Simulation summary

We ran r²SCAN+rVV10 on P-3m1 BaMg2Bi2(0001) deposited on P-6m2 GaSe(0001) and found that its work of separation W_sep is 0.265 J/m2, its shortest film–substrate distance is 3.14 Å and its dipole potential step across the interface is 0.222 eV.